First-principles data

## BeTiCTe (R3m, #160), (11-20) facet, 10.0 Å film
PBEsol results
remark: doubtful: the cells may differ in a second way, such as a distortion that only some of them made, so their differences needn't come from the stated change
density of states within about 0.2 eV of the Fermi level: 0.282 states/eV per atom

## ZrSeTe (P3m1, #156), 2D slab, 1 layer
r2SCAN results
density of states within about 0.2 eV of the Fermi level: 0.190 states/eV per atom

## SnTe2 (Pa-3, #205), (001) facet, 3.7 Å film
LDA results
density of states within about 0.2 eV of the Fermi level: 0.117 states/eV per atom

## MnZnS2, (110) film, about 7 Å thick ({100} on the underlying cubic axes), with Sn for the outermost Mn
LDA results
density of states within about 0.2 eV of the Fermi level: 0.229 states/eV per atom
largest spin moment on one atom: 3.714 μB

## WNi (P4/mmm), (110) surface, 9.3 Å film
AM05 results
density of states within about 0.2 eV of the Fermi level: 0.936 states/eV per atom

## SnCdSeTe (R3m, #160)
r²SCAN+SOC results
remark: doubtful
density of states within about 0.2 eV of the Fermi level: 0.089 states/eV per atom

## Li, (110) thin film, about 11 Å thick, with Sc for the outermost Li
PBEsol results
density of states within about 0.2 eV of the Fermi level: 1.207 states/eV per atom

## TaSnSe4 (P2/m, #10), 2D slab, 2 layers
r²SCAN+rVV10 results
density of states within about 0.2 eV of the Fermi level: 0.393 states/eV per atom

## corundum-type Ti2O3 (R-3c, #167), (10-11) facet, 8.3 Å film
BLYP results
density of states within about 0.2 eV of the Fermi level: 0.422 states/eV per atom

## CoPtNi (I4mm, #107), (110) facet, 5.6 Å film
r2SCAN results
density of states within about 0.2 eV of the Fermi level: 1.000 states/eV per atom
spin polarisation near the Fermi level: -68.54 %
largest spin moment on one atom: 2.197 μB

## WSiGe (Pmmn, #59), (010) facet, 16.1 Å film
r2SCAN results
density of states within about 0.2 eV of the Fermi level: 0.393 states/eV per atom

## Cu3Pt (Pm-3m, #221), (111) facet, 4.3 Å film
LDA results
remark: doubtful
density of states within about 0.2 eV of the Fermi level: 0.415 states/eV per atom

## Pt2Mo-type VNi2, (010) facet, 7.0 Å film
PBEsol results
density of states within about 0.2 eV of the Fermi level: 1.277 states/eV per atom

## Ag3Sb (Pmmn, #59), (100) facet, 12.0 Å film
PW91 results
density of states within about 0.2 eV of the Fermi level: 0.274 states/eV per atom

## WOS (Cmmm), (100) surface, 13.8 Å film
PBEsol results
density of states within about 0.2 eV of the Fermi level: 0.614 states/eV per atom

## AgCuNiSn (Pmn21, #31)
PBE results
density of states within about 0.2 eV of the Fermi level: 0.421 states/eV per atom

## Ru3Ag (P4/mmm)
PBEsol results
density of states within about 0.2 eV of the Fermi level: 1.283 states/eV per atom
shear modulus (Hill average): 116.4 GPa
Young's modulus (Hill average): 302.1 GPa
elastic constant C11: 454.8 GPa
elastic constant C12: 130.6 GPa
elastic constant C13: 191.0 GPa

## Sr2N (R-3m, #166), (11-20) facet, 9.5 Å film
PBE results
density of states within about 0.2 eV of the Fermi level: 0.373 states/eV per atom

## CrB-type YGe (Cmcm), (110) surface, 12.0 Å film
PBE results
density of states within about 0.2 eV of the Fermi level: 0.657 states/eV per atom

## MnP, (001) film, about 9 Å thick, with As for the outermost P
PBE results
density of states within about 0.2 eV of the Fermi level: 0.707 states/eV per atom
spin polarisation near the Fermi level: -13.48 %
largest spin moment on one atom: 2.396 μB

## TaWO4 (I41md, #109), (110) facet, 7.4 Å film
PBE results
density of states within about 0.2 eV of the Fermi level: 0.221 states/eV per atom

## ZrTiN2 (Pmmn), (001) surface, 12.4 Å film
WC results
density of states within about 0.2 eV of the Fermi level: 0.486 states/eV per atom

## hcp Rh (P63/mmc), (11-20) surface, 8.2 Å film
PBE results
density of states within about 0.2 eV of the Fermi level: 1.636 states/eV per atom

## fcc Al, (111) facet, 7.0 Å film
PBE results
remark: doubtful
density of states within about 0.2 eV of the Fermi level: 0.338 states/eV per atom